Q: What does transition-state theory on rev-vdW-DF2//r2SCAN+rVV10 give for butanethiol adsorbed on α-cristobalite SiO$_{2}$(101) surface with 4.9 Si-H groups per nm² (1.63 nm² cell, gas at 10 Pa) (remark: not checked against measurements)?
A: The log10(θ) at adsorption-desorption equilibrium for the intact molecule, 250 °C, reactions ignored is -9.7.